Simulation summary

an O dangling bond (backed by one Si) with added F near the interface of SiO2 on the polar faces of 4H-SiC, 3.3 Å into the amorphous SiO2 from interface 1, the Si face, (0001), of 4H-SiC against SiO2 by hybrid DFT (HSE06) (remark: one site in one model; the site was built around H, so may be tight; a lower structure may be missing; the passivant doesn't stay bonded at the defect; the defect moves or rebonds away from this site; its depth differs with its charge; not checked against measurements) => energy required to remove the F atom to a free neutral atom at fixed defect charge -1 4.41 eV, F binding energy E_b (vs. free atom, positive = bound, E_F at the 4H-SiC VBM) 6.01 eV, energy gain on capture of a neutral F atom from vacuum (Fermi level at the centre of the 4H-SiC gap, positive if exothermic) 4.41 eV, energy released on binding a free F atom with the Fermi level at the bottom of the 4H-SiC conduction band 4.60 eV